First-principles data

crystal; symmetry; theory; result
hexagonal intermetallic Sc2Sn; No. 194; r²SCAN; "Sc 3d PDOS at EF (states/eV/Sc atom) 0.58; Sn 5s PDOS at EF (states/eV/Sn atom) 0.010; Sn 5p PDOS at EF (states/eV/Sn atom) 0.080"
Sr2IrInC; P4/mmm; r²SCAN; "Sr 4d PDOS at EF (states/eV/Sr atom) 0.30; Ir 5d PDOS at EF (states/eV/Ir atom) 0.30; In 5s PDOS at EF (states/eV/In atom) 0.028; In 5p PDOS at EF (states/eV/In atom) 0.72; C 2p PDOS at EF (states/eV/C atom) 0.19"
monoclinic yttrium gold germanide Y3Au4Ge2; No. 12; r²SCAN; "Y 4d PDOS at EF (states/eV/Y atom) 0.38; Au 5d PDOS at EF (states/eV/Au atom) 0.053; Ge 4s PDOS at EF (states/eV/Ge atom) 0.011; Ge 4p PDOS at EF (states/eV/Ge atom) 0.32"
tetragonal intermetallic Ca2NiIn8; No. 123; r²SCAN; "Ca 3d PDOS at EF (states/eV/Ca atom) 0.39; Ni 3d PDOS at EF (states/eV/Ni atom) 0.44; In 5s PDOS at EF (states/eV/In atom) 0.089; In 5p PDOS at EF (states/eV/In atom) 0.31"
ZrCoCuAl; F-43m; r²SCAN; "Zr 4d PDOS at EF (states/eV/Zr atom) 0.51; Co 3d PDOS at EF (states/eV/Co atom) 0.32; Cu 3d PDOS at EF (states/eV/Cu atom) 0.14; Al 3p PDOS at EF (states/eV/Al atom) 0.13"
hexagonal cobalt aluminum germanide CoAl6Ge2; No. 189; r²SCAN; "Co 3d PDOS at EF (states/eV/Co atom) 0.19; Al 3p PDOS at EF (states/eV/Al atom) 0.10; Ge 4s PDOS at EF (states/eV/Ge atom) 0.008; Ge 4p PDOS at EF (states/eV/Ge atom) 0.15"
orthorhombic strontium platinum phosphide Sr3Pt2P3; No. 63; r²SCAN; "Sr 4d PDOS at EF (states/eV/Sr atom) 0.17; Pt 5d PDOS at EF (states/eV/Pt atom) 0.30; P 3p PDOS at EF (states/eV/P atom) 0.33"
tetragonal yttrium gallium selenide Y5GaSe4; No. 87; r²SCAN; "Y 4d PDOS at EF (states/eV/Y atom) 0.49; Ga 4s PDOS at EF (states/eV/Ga atom) 0.003; Ga 4p PDOS at EF (states/eV/Ga atom) 0.21; Se 4p PDOS at EF (states/eV/Se atom) 0.057"
tetragonal intermetallic Y2ZrPt2; No. 127; r²SCAN; "Y 4d PDOS at EF (states/eV/Y atom) 0.94; Zr 4d PDOS at EF (states/eV/Zr atom) 1.59; Pt 5d PDOS at EF (states/eV/Pt atom) 0.21"
hexagonal intermetallic Au5Zn3In; No. 193; r²SCAN; "Au 5d PDOS at EF (states/eV/Au atom) 0.050; Zn 3d PDOS at EF (states/eV/Zn atom) 0.004; In 5s PDOS at EF (states/eV/In atom) 0.086; In 5p PDOS at EF (states/eV/In atom) 0.24"
tetragonal intermetallic NbPd14In; No. 123; r²SCAN; "Nb 4d PDOS at EF (states/eV/Nb atom) 0.85; Pd 4d PDOS at EF (states/eV/Pd atom) 0.76; In 5s PDOS at EF (states/eV/In atom) 0.097; In 5p PDOS at EF (states/eV/In atom) 0.36"
rhombohedral magnesium palladium antimonide Mg4Pd5Sb4; No. 160; r²SCAN; "Pd 4d PDOS at EF (states/eV/Pd atom) 0.26; Sb 5s PDOS at EF (states/eV/Sb atom) 0.044; Sb 5p PDOS at EF (states/eV/Sb atom) 0.64"